First-principles data

Calculations on RhPt (01-12) (R-3m) (sites: 1) with RPA, on RPBE's structures yield an adsorption energy of H in the RPA of -0.45 eV, an adsorption energy of CO in the RPA of -1.49 eV and an adsorption energy of H less that of CO in the RPA of 1.04 eV. Calculations on Pd$_2$Ag (103) (I4/mmm) with RPA, on RPBE's structures yield an adsorption energy of H in the RPA of -0.52 eV, an adsorption energy of CO in the RPA of -1.46 eV and an adsorption energy of H less that of CO in the RPA of 0.94 eV. With RPA, on RPBE's structures, we obtain for Re$_3$Pd (0001) (P6$_3$/mmc) an adsorption energy of H in the RPA of -0.89 eV, an adsorption energy of CO in the RPA of -1.40 eV and an adsorption energy of H less that of CO in the RPA of 0.51 eV. With RPA, on RPBE's structures, we obtain for tetragonal tungsten monoboride (001) (sites: 1) an adsorption energy of H in the RPA of -0.46 eV, an adsorption energy of OH in the RPA of -0.47 eV and an adsorption energy of H less that of OH in the RPA of 0.01 eV. Calculations on SrPd (010) (Cmcm) (sites: 2) with RPA, on RPBE's structures yield an adsorption energy of H in the RPA of -0.49 eV, an adsorption energy of CO in the RPA of -0.65 eV and an adsorption energy of H less that of CO in the RPA of 0.15 eV. Calculations on TaPd$_3$Pt$_4$ (001) (I4/mmm) with RPA, on RPBE's structures yield an adsorption energy of H in the RPA of -0.42 eV, an adsorption energy of CO in the RPA of -1.42 eV and an adsorption energy of H less that of CO in the RPA of 1.00 eV. Calculations on the (111) surface of CoPt3 (Pm-3m) with RPA, on RPBE's structures yield an adsorption energy of H in the RPA of -0.49 eV. Calculations on LaAg$_2$Al$_3$ (0001) (P6/mmm) (sites: 1) with RPA, on RPBE's structures yield an adsorption energy of H in the RPA of -0.26 eV. With RPA, on RPBE's structures, we obtain for L12 PdCu$_3$ (111) an adsorption energy of H in the RPA of -0.29 eV, an adsorption energy of CO in the RPA of -0.92 eV and an adsorption energy of H less that of CO in the RPA of 0.62 eV. With RPA, on RPBE's structures, we obtain for Fe$_3$Pt$_4$Al (001) (Pmmm) an adsorption energy of H in the RPA of -0.41 eV. With RPA, on RPBE's structures, we obtain for Ta$_4$NbC$_4$ (001) (I4/m) (sites: 1) an adsorption energy of H in the RPA of -0.47 eV, an adsorption energy of N in the RPA of -2.24 eV and an adsorption energy of H less that of N in the RPA of 1.77 eV. Calculations on MgAgAl (100) (Amm2) (sites: 1) with RPA, on RPBE's structures yield an adsorption energy of H in the RPA of 0.01 eV, an adsorption energy of CO in the RPA of -0.05 eV and an adsorption energy of H less that of CO in the RPA of 0.07 eV.